Calculated properties

PBEsol+DMFT at 600 K, paramagnetic gives NiAs-type MnSe (double counting: following, kelvin: 600) a DMFT band gap in the paramagnetic phase of 2.5 eV, a largest long-lived local moment of the paramagnet along a single axis from dynamical mean-field theory of 4.8 μ_B and a largest instantaneous local magnetic moment along one axis from DMFT of 4.79 μ_B. Experiment gives MnSe (NaCl type, Fm-3m) a band gap of 2.5 eV.

r2SCAN+U gives Co₃(PO₄)₂(OH)₂ (P-1) an atomic volume of 10 Å3/atom.

r²SCAN gives Mn₃As (Cmcm) a largest atom-resolved magnetic moment of 4.00 μ_B, a net magnetization of 0.00 T and an absolute spin polarisation at the Fermi level of 0.0 %.

r2SCAN+U predicts that Be₂CoCrO₄ (R-3m) has an atomic volume of 9 Å3/atom.